When a 2-atom W cluster on 4H-SiC(0001), with one H on each top Si atom (lowest form found, including any reaction with the surface) is calculated with DFT (PBEsol) (remark: the same calculation in r2SCAN+rVV10 missed its lab check; it reacts with the surface, and a lower structure may well be missing), the energy per atom to break the cluster up completely into isolated adatoms on the surface is 1.58 eV, the formation energy per atom with respect to bulk metal is 3.66 eV and the mean adsorption energy per atom relative to free atoms (positive = exothermic) is 5.49 eV.

We ran r2SCAN+rVV10 on a 5-atom Mn cluster on bare GaN(10-10) (lowest form found, unreacted with the surface) (remark: this method missed its lab check) and found that its energy per atom to break the cluster up completely into isolated adatoms on the surface is 0.41 eV, its single-atom removal energy, referenced to an isolated adatom on the surface is 1.05 eV, its mean adsorption energy per atom relative to free atoms (positive = exothermic) is 2.92 eV and its fragmentation energy into adsorbed clusters of 3 and 2 atoms is 1.61 eV.